First-principles data

| crystal | symmetry | system | functional | remark | result |
|---|---|---|---|---|---|
| Si2 V1 | #180 | native vanadium interstitial | DFT-PBEsol | the same calculation in r2SCAN missed its lab check on diffusion in compounds; a lower path may exist | Em in the basal plane 1.32 eV; activation energy for diffusion in the basal plane (formation + migration), stoichiometric crystal at 300 °C 6.91 eV; activation energy for basal migration, measured from the lowest-lying metastable configuration on the path 0.90 eV |
| short-circuited Ag(001)/PbZr₀.₅Ti₀.₅O₃(001)/Ag(001) capacitor with a tetragonal P4mm film | - | 17 cation planes thick, ending in (Zr,Ti)O2, ordered alloy, fcc Ag strained to fit the film, abrupt single-domain model, planes counted from the interface that the polarization points away from | r2SCAN+rVV10 | not checked against measurements | mean QTAIM charge of the cations in cation plane 13 2.46 e; mean QTAIM charge of the cations in cation plane 14 1.40 e; mean QTAIM charge of the cations in cation plane 15 2.46 e; mean QTAIM charge of the cations in cation plane 16 1.40 e; mean QTAIM charge of the cations in cation plane 17 2.29 e |
| diamond cubic Si | Fd-3m | Tl on Si's site, in its lowest form at each charge | DFT (r2SCAN) | - | P_min (q = 0), lowest principal value of the elastic dipole tensor Pij (P > 0 for expansion) 2.6 eV; middle principal value of the elastic dipole tensor Pij at q = 0 (positive = expands the crystal) 10.1 eV; largest principal value of the elastic dipole tensor in charge state 0 (positive for lattice expansion) 10.1 eV |
| ordered PtCd₀.₅Zn₀.₅ | #123 | r2SCAN lattice parameters and atomic positions | DFT (r2SCAN) | - | specific Sharvin conductance, (001) plane 0.735 ×10¹⁵ S/m²; specific Sharvin conductance, (100) plane 0.642 ×10¹⁵ S/m²; specific Sharvin conductance, (110) plane 0.582 ×10¹⁵ S/m²; specific Sharvin conductance, (101) plane 0.628 ×10¹⁵ S/m²; specific Sharvin conductance, (111) plane 0.602 ×10¹⁵ S/m² |
| non-crystalline Ga-Zn oxide of metal composition Ga:Zn = 1:2 | - | Zn atom (neighbours O at 1.90, 1.93, 2.05 and 2.24 Å; nearest metal Ga at 3.17 Å; 2.8 Å from the defect) at interstitial H (charge 0; as H on metal; nearest metals Zn at 1.9 Å, Zn at 1.9 Å, Zn at 2.8 Å, Ga at 2.9 Å and Ga at 3.4 Å) | HSE06 on r2SCAN geometries | a learned potential made the glass; the structure isn't a minimum in HSE06; this form is never the stable one in HSE06 | spin-up minus spin-down s-electron count in the atomic PAW sphere -0.001 electrons; p-projected spin density integrated over the atomic PAW sphere -0.001 electrons; on-site d spin population (PAW sphere) 0.000 electrons |
| gas-phase dissociation SiF4(py) → SiF3(py) + F | - | py: pyridine | PBE0-D3(BJ)//ωB97X-D3(BJ) | not checked against measurements | BDE at 0 K 5.45 eV |
| TiN(111), with a full layer of O in the places of the next N, and H on one O in three versus methylated amorphous SiO2 (a model of SiOCH), with 2.8 Si-CH3 and 1.4 OH per nm² | - | initial uptake of tricarbonyl(trimethylenemethane)ruthenium after the inhibitor bis(dimethylamino)dimethylsilane (100 Pa; a full layer wherever it stays), p_precursor = 10 Pa | transition-state theory on r2SCAN+rVV10 (no better than guessing on published processes) | this method missed its lab check on sticking probabilities; first steps on ideal surfaces, not a film's selectivity; one patch of a glass that a learned potential made; the slab may have a lower form; this approach missed its lab check on selectivity; uptake on SiOCH may be too high; uptake on oxidised TiN is rough | decimal log of the ratio of uptake rates on oxidized TiN and on SiOCH at 250 °C 5.3 |
| unmodified (101̄0) surface of B4-type (wurtzite) ZnO | - | reaction Zn* + 2 HCl(g) + PEt3(g) → Zn vacancy holding 2 H + ZnCl2(PEt3)(g) at a top Zn atom (originally bonded to 3 O), in-plane supercell area: 1.34 nm2 | r2SCAN+rVV10 | not checked against measurements | overall reaction energy, normalized per atom removed -2.41 eV |
| Si_2O≡Si dangling bond near the Si(001)/Al₂O₃ interface | - | 0.6 Å into the Si from interface 1, the upper (001) face of Si against Al2O3, total charge 0, reaction: Si• + H2O → Si-OH + H | r2SCAN+rVV10 | one path at one site in one model; the released atom ends up bonded, not free; an end point may not be fully relaxed; not checked against measurements | final-state energy relative to the isolated neutral dangling bond and gas-phase H₂O -0.88 eV |
| V_O+2H complex in a-InGaZnO (In:Ga:Zn = 1:3:2) | - | mean of the values at the individual sites | DD-PBE0 | a learned potential made the glass; not checked against measurements | reaction energy (eV/H) for vacancy filling from gaseous H₂, empty q = 0, filled q = 0, Fermi level pinned at the CBM, negative = favorable 0.24 eV; reaction energy (eV/H) for vacancy filling from gaseous H₂, empty q = +2, filled q = 0, Fermi level pinned at the CBM, negative = favorable -0.53 eV |
| reaction SiN(CH3)2* + H* → HN(CH3)2* + Si* on Si-terminated TiSi(210) (axes b < c < a) | - | - | optB88-vdW//rev-vdW-DF2 | not checked against measurements | energy change of the surface reaction, each species adsorbed on its own 0.05 eV |
| gaseous SnF3(NH2) | - | name: amidotrifluorotin | binary-encounter-Bethe (BEB) theory on Hartree-Fock orbitals with an ωB97M-V threshold | not checked against measurements | electron-impact TICS at 100 eV 7.73 Å²; electron-impact TICS at 200 eV 6.90 Å²; electron-impact TICS at 500 eV 4.45 Å²; electron-impact TICS at 1000 eV 2.80 Å² |
| gaseous AlCl2(SMe) | - | name: dichloro(methanethiolato)aluminium | r2SCAN-D4//ωB97X-D3(BJ) | not checked against measurements | VIE 9.59 eV; adiabatic ionization energy (AIE) 9.20 eV; electron affinity (adiabatic) 1.18 eV; negative-ion vertical detachment energy 2.29 eV |
| one hydrogen atom incorporated on the silicon sublattice in the outermost plane of the silicon-terminated (111) face of CoSi₂ | - | H sits at the side of the vacancy, whose formation is included | BEEF-vdW on rescaled rev-vdW-DF2 geometries | the same calculation in rev-vdW-DF2 missed its lab check on pure metals; the thin clean slab is slightly more stable with its upper planes slid; metastable, as the impurity lies lower away from the site | substitution energy (H taken from gaseous ½ H2, Si returned to solid Si) 1.37 eV; ΔE_seg (this site minus the equivalent site at 6.1 Å depth) -0.81 eV |
| B3 AlSb | - | Co interstitial | hybrid DFT (HSE06) | a lower state may be missing; spin-orbit coupling matters here, and is left out; less sure for a partly filled d or f shell; this method missed its lab check | transition level ε(+/0) measured from the VBM 1.29 eV; transition level ε(+/0) measured down from the CBM 0.47 eV |
| bixbyite In2O3 | Ia-3 | Os on In's site, in its lowest form at each charge | DFT (r2SCAN) | the supercell may bias an open shell's anisotropy; not checked against measurements | lowest principal value of the elastic dipole tensor for q = +3, EF = E_VBM (positive = expansive) 0.0 eV; intermediate principal component of the defect elastic dipole in charge state +3, Fermi energy at the valence-band maximum, positive for a defect that expands the host 0.5 eV; largest elastic dipole eigenvalue at charge +3, Fermi energy at the valence-band maximum (positive if the lattice expands) 1.9 eV |